1. B6NP5 (Pmm2, No. 25), +3% biaxial strain parallel to (001): DD-RSH-CAM calculated lowest direct bandgap 1.577 eV, median ħω of optical transitions 6.988 eV
2. Ag3CuC4N4S4 (P1, No. 1): DFT (PBEsol) calculated lowest direct bandgap 2.503 eV
3. potassium lead tribromide (R-3c, No. 167): GW (G0W0@PBE) calculated lowest direct bandgap 3.590 eV
4. antiperovskite SnCa3O, -0.75% strain applied along the [111] axis: hybrid DFT (HSE06) calculated lowest direct bandgap 0.438 eV, E(ε) − E(0) 0.577 meV atom⁻¹, uniaxial stress (tension positive) -0.965 GPa
5. ordered Mg0.6Hg0.4Se (I-4m2, No. 119), +1.5% biaxial strain parallel to (001): DFT (r2SCAN) calculated lowest direct bandgap 0.991 eV
6. Al2Ga3P4Sb (Imm2, No. 44), +3% biaxial strain parallel to (001): evGW0@PBEsol calculated lowest direct bandgap 1.388 eV
7. lithium uranate (I4/mmm, No. 139): hybrid DFT (HSE06) calculated lowest direct bandgap 4.337 eV
8. hexacyanocobaltic acid (P-31m, No. 162): hybrid DFT (HSE06) calculated lowest direct bandgap 6.681 eV, hole eff. mass (directional harmonic avg.) 3.901 m_e
9. ordered In0.5Al0.5Se (I-42d, No. 122), at p = 1 GPa: DFT (PBEsol) calculated lowest direct bandgap 1.401 eV
10. Al2HgPo4 (I-4, No. 82), +3% biaxial (001) strain at constant perpendicular cell length: DFT (r2SCAN) calculated lowest direct bandgap 0.541 eV
11. potassium indium bromide (K3In2Br5) (I4/mmm, No. 139), -3.6% biaxial strain parallel to (100): GW (G0W0@r2SCAN) calculated lowest direct bandgap 2.799 eV
12. scandium iridium oxide (Sc3IrO6) (R-3, No. 148): hybrid DFT (HSE06) calculated lowest direct bandgap 3.866 eV
13. Ag3GeF7 (R3m, No. 160), +3% strain applied along the [11-20] axis: hybrid DFT (HSE06) calculated lowest direct bandgap 2.636 eV
14. ZrBi2Li2O4Se2 (I4/mmm, No. 139): HSE06+D3(BJ) calculated lowest direct bandgap 2.889 eV
15. C2H8N2 (P21/c, No. 14), at p = 4 GPa: r2SCAN+D4 calculated lowest direct bandgap 5.203 eV
16. kesterite-type CZTSe: PBE0 calculated lowest direct bandgap 1.401 eV [measured: band gap 1.0 eV (tetragonal)]
17. Sn3SiS4Se4 (P2/m, No. 10), +0.75% biaxial strain parallel to (100): r2SCAN+D3(BJ) calculated lowest direct bandgap 1.292 eV
18. aluminum tin sulfide (Al2SnS) (I-42d, No. 122): DFT (PBEsol) calculated lowest direct bandgap 1.197 eV
19. XeCl4 (I4/m, No. 87), at p = 4 GPa: rVV10 calculated lowest direct bandgap 1.056 eV
20. C3H5NS2 (P-1), at 1.5 GPa: HSE06+D3 calculated lowest direct bandgap 3.777 eV, hole eff. mass (directional harmonic avg.) 1.108 m_e
21. Mg2SiS4 (P-3m1, No. 164): hybrid DFT (HSE06) calculated lowest direct bandgap 3.364 eV, hole eff. mass (directional harmonic avg.) 3.208 m_e
22. hafnium zirconium molybdenum oxide (HfZrMo4O16) (C2, No. 5): B3PW91 calculated lowest direct bandgap 4.716 eV
23. Pd2PtCd2O8 (C2/m): HSE12 calculated lowest direct bandgap 3.198 eV, median ħω of optical transitions 6.482 eV
24. Ca2Cs4Cl4IBr3 (Amm2, No. 38), +0.5% strain applied along the [010] axis: hybrid DFT (HSE06) calculated lowest direct bandgap 5.451 eV, E(ε) − E(0) 0.056 meV atom⁻¹, uniaxial stress (tension positive) 0.132 GPa